DFT results

FePd4 in I4/m was studied in DFT (r2SCAN), where its max. atomic moment equals 3.56 μB, its magnetisation μ0M equals 0.74 T, its absolute spin polarisation at the Fermi level equals 75 % and its ferromagnetic stabilization energy relative to the lowest competing magnetic order equals 15 meV per magnetic atom.
Within DFT (r2SCAN), a neutral lanthanum-site vacancy (V_La) in La2Pd3In4 in Pnma is found to have a net magnetic moment of the vacancy supercell relative to the pristine supercell of 0.00 μB.